First-principles data

We ran r2SCAN+rVV10 on bis(hexafluoroacetylacetonato)palladium adsorbed on α-cristobalite SiO2(101) with 4.9 single silanols per nm² (not dissociated, surface concentration 0.61E14 cm-2) and found that its shortest O-H···O hydrogen bond length, from surface H to acceptor O is 2.01 Å, its largest-magnitude change in C-F bond length on adsorption (signed) is 0.016 Å and its largest-magnitude change in Pd-O bond length on adsorption (signed) is 0.012 Å.